First-principles data

FeLaO4 (I41/amd) by r2SCAN+U => bulk modulus B 105 GPa
SrSeO3 (P1) by r2SCAN shifted to the HSE06 gap => index of refraction at 589 nm for light polarized 48° from the c-axis 1.64, refractive index at 589 nm in a direction 26° from the b axis 1.66, refractive index n at 4° from [100] (λ = 589 nm) 1.70
AgPtSb (F-43m) by r2SCAN meta-GGA => Drude plasma energy ħΩ_p 6.82 eV, square root of the mean-square Fermi velocity 9.01 ×10⁵ m/s, ρλ 9.61 ×10⁻¹⁶ Ω m²
Eu2VO8S (I-4m2) by HSE06 hybrid DFT => theoretical direct band gap 0.27 eV
CuAlZrS4 (Imma) by r2SCAN shifted to the HSE06 gap => refractive index extrapolated to infinite wavelength 3.04, high-frequency relative permittivity 9.22, optical constant n at 589 nm 3.12, static electronic birefringence 0.295, Δn at 589 nm 0.426, absorption threshold for vertical transitions at α = 1 μm⁻¹ 0.93 eV
C10H13ClN3O3P (P-1) by r2SCAN+rVV10 shifted to the HSE06 gap => absorption threshold for vertical transitions at α = 1 μm⁻¹ 4.16 eV, theoretical absorption threshold measured from the band-gap energy 0.02 eV, absorption threshold for vertical transitions at α = 10 μm⁻¹ 4.26 eV, α_dir(589 nm) 0.00 per μm, photovoltaic efficiency limit of a 0.5 μm film from direct optical transitions 0.0 %
Ir2RhV (Ama2) by r2SCAN meta-GGA => reflectance at 450 nm 71 %, reflectance at 550 nm 68 %, reflectance at 633 nm 67 %, reflectance at 650 nm 66 %
ZrOSCl6 (P21/c) by r2SCAN+rVV10 (remark: elastically unstable) => elastic constant C46 -0.9 GPa
Ag5MgY6 (Immm) by r2SCAN meta-GGA => width of the photon-energy range with hyperbolic dispersion 0.00 eV, interband ε_2 averaged over 800–2500 nm 31
PrNbO4 (C2/c) by r2SCAN meta-GGA => VB1–VB2 splitting 0.08 eV
RuPaLi2O6 (R-3) by r2SCAN meta-GGA => n(O 2p) per atom summed over filled states 4.8, barycentre of the filled part of the O 2p band referenced to the valence band edge E_v -2.75 eV
Ba2LiB5O10 (P21/m) by r2SCAN meta-GGA => DOS effective mass m_d* of the conduction band 0.82 m_0, effective density of states in the conduction band at 300 K 1.9e+19 cm⁻³, energy of the next conduction band above the lowest one 0.07 eV, hole eff. mass 5.0 m_0, hole density-of-states effective mass 6.7 m_0, VB effective density of states at 300 K 4.3e+20 cm⁻³
PbCs2As2S6 (P-3m1) by r2SCAN+rVV10 => Drude plasma energy ħΩ_p 0.41 eV, square root of the mean-square Fermi velocity 2.38 ×10⁵ m/s, ρλ 869 ×10⁻¹⁶ Ω m², lowest free-carrier plasma energy 0.19 eV, maximum Drude plasma frequency 0.48 eV, ρ_0λ along the best axis 630 ×10⁻¹⁶ Ω m²
Al4La3 (Immm) by r2SCAN meta-GGA => interband part of Im ε(ω) at a photon energy of 3 eV 8.8, interband part of Im ε(ω) at a photon energy of 5 eV 9.1
PtPdY2 (Pmn21) by r2SCAN meta-GGA => average Bader volume of Y 15.7 Å^3, average Bader volume of Pd 26.8 Å^3, average Bader volume of Pt 30.3 Å^3
Li3RhPa2Se6 (C2/m) by r2SCAN meta-GGA => Rh spin moment magnitude (with SOC) 0.17 μB, Pa spin moment magnitude (with SOC) 0.65 μB, net spin magnetisation including spin-orbit coupling 1.86 μB per formula unit